Simulation summary

| Crystal | Space group | System | Theory | Remark | Result |
|---|---|---|---|---|---|
| InGaTeO₆ | P-31c | - | r2SCAN meta-GGA | - | maximum phonon wavenumber 754 cm⁻¹; highest zone-centre LO frequency 754 cm⁻¹; mean phonon frequency 396 cm⁻¹; T_D derived from the average phonon frequency 760 K; widest phononic band gap 16 cm⁻¹; zero-point energy (ZPE) 73.7 meV per atom |
| stillwellite-type BaBPO₅ | - | holes | r2SCAN with spin–orbit coupling | - | Seebeck coefficient α for a doping density of 1e+18/cm³ at 900 K 730 uV/K; Seebeck coefficient α for a doping density of 1e+19/cm³ at 900 K 532 uV/K; Seebeck coefficient α for a doping density of 1e+20/cm³ at 900 K 333 uV/K; Seebeck coefficient α for a doping density of 1e+21/cm³ at 900 K 132 uV/K |
| Ca2GaVO6 | P21/c | - | r2SCAN meta-GGA | - | static k value 61.9 |
| Sb₂O₅ | C2/c | - | r2SCAN with spin–orbit coupling | The undoped crystal's own electrons and holes change the coefficient by 10 μV/K or more up to 10¹⁸ per cm³ at 900 K, and the second set's often at heavier doping and lower temperature too. Those values hang on the gap, and on giving electrons and holes the same relaxation time. r2SCAN usually makes a gap too narrow. HSE06 gives these bands a gap of 2.34 eV | n_i at 900 K 4.1e+16 per cm³ |
| AgZrF₅ | Immm | holes | r2SCAN with spin–orbit coupling | - | Seebeck coefficient α for a doping density of 1e+18/cm³ at 600 K 809 uV/K; Seebeck coefficient α for a doping density of 1e+19/cm³ at 600 K 611 uV/K; Seebeck coefficient α for a doping density of 1e+20/cm³ at 600 K 412 uV/K; Seebeck coefficient α for a doping density of 1e+21/cm³ at 600 K 212 uV/K |
| CaAs2O6 | P-31m | - | r2SCAN meta-GGA | - | rms displacement of Ca along c at 298 K 0.069 Å; rms thermal displacement of Ca atoms normal to the c axis at 298 K 0.084 Å; rms displacement of As along c at 298 K 0.067 Å; rms thermal displacement of As atoms normal to the c axis at 298 K 0.053 Å; rms displacement of O along c at 298 K 0.078 Å; rms thermal displacement of O atoms normal to the c axis at 298 K 0.071 Å |
| Hg2OI | C2/c | - | r2SCAN+rVV10 | - | c_v at 298 K 0.169 J/g·K |
| hexagonal delafossite AgFeO₂ | - | at T = 300 K | r2SCAN+U | - | lattice thermal conductivity along the a axis 18 W/m-K; κ_ph ∥ b 18 W/m-K; phonon thermal conductivity parallel to c 27 W/m-K |
| NaO₃ | Imm2 | - | r2SCAN and HSE06 | signs depend on the cell's orientation | piezo constant e15 0.18 C/m²; piezo constant e24 -0.15 C/m²; piezo constant e31 0.19 C/m²; piezo constant e32 0.23 C/m²; piezo constant e33 -0.45 C/m² |
| SnW₂O₈ | P2/c | at T = 300 K | r2SCAN meta-GGA | - | κ_L along a in a single 100 nm grain 5.5 W/m-K; κ_L ∥ b (within one 100 nm grain) 4.1 W/m-K; intragrain lattice thermal conductivity along c for a grain size of 100 nm 5.4 W/m-K |
| Sr₄Mn₃O₈Cl₂ | I4/mmm | - | r2SCAN+U | - | magnetic moment 0.00 Bohr magnetons per atom |
| Ag2CdSiTeSe3 | Cm | holes | r2SCAN with spin–orbit coupling | The undoped crystal's own electrons and holes change the coefficient by 10 μV/K or more up to 10¹⁸ per cm³ at 600 K and up to 10¹⁹ at 900 K, and the second set's often at heavier doping and lower temperature too. Those values, of which some even have their sign reversed, hang on the gap, and on giving electrons and holes the same relaxation time. r2SCAN usually makes a gap too narrow. HSE06 gives these bands a gap of 1.20 eV | Seebeck coefficient α for a doping density of 1e+18/cm³ at 600 K 669 uV/K; Seebeck coefficient α for a doping density of 1e+19/cm³ at 600 K 482 uV/K; Seebeck coefficient α for a doping density of 1e+20/cm³ at 600 K 285 uV/K; Seebeck coefficient α for a doping density of 1e+21/cm³ at 600 K 97 uV/K |